H migration by the interstitial mechanism in HfB2 (P6/mmm) (no tunneling, direction unspecified) was studied in r2SCAN + harmonic transition-state theory (remark: not checked against measurements), where its diffusion isotope effect D_D/D_H (T = 100 °C) equals 0.69, its diffusion isotope effect D_D/D_H (T = 400 °C) equals 0.72 and its diffusion isotope effect D_D/D_H (T = 800 °C) equals 0.72.